First-principles data

formula; symmetry; functional; work function φ [eV]
(0 0 1) Pd13B2 surface; P-1, no. 2; r²SCAN; 4.51